Calculated properties

Compound  Symmetry  Theory  Result  experiment
HgAgBr3  No. 8  r²SCAN+rVV10  shear modulus 7 GPa; Young's modulus 18 GPa  -
AuRbS  No. 63  hybrid DFT (HSE06)  net moment 0.00 μB per atom  -
W2K3Cl9  No. 176  DFT (r2SCAN)  density 3.65 g/cm³; cohesive energy 3.71 eV/atom  -
CaZn2Ge2  I4/mmm  DFT (r2SCAN)  density 5.47 g/cm³; energy above competing phases 22 meV/atom; cohesive energy 2.93 eV/atom; states at Fermi level 0.21 per eV per atom  -
CuScSi  No. 187  DFT (r2SCAN)  density 4.85 g/cm³; energy above competing phases 41 meV/atom; cohesive energy 4.85 eV/atom; states at Fermi level 0.22 per eV per atom  CuScSi (TiNiSi type, Pnma): density 4.81 g/cm³ (X-ray density, X-ray diffraction)
Sn4Ga2Mn6Mg  No. 38  DFT (r2SCAN)  largest atomic moment 3.54 μB; magnetisation 0.00 T; size of the spin polarisation at Fermi level 0.0 %; lead of parallel spins over the best other order -54.8 meV per magnetic atom  -
LuF3  No. 63  r²SCANh  energy of formation -4.41 eV per atom  LuF3 (Pnma): formation enthalpy -1701 kJ/mol (298 K)
CoNa2RbO4  No. 121  DFT-PBE  density 3.29 g/cm³; energy above competing phases -15 meV/atom; cohesive energy 3.81 eV/atom  -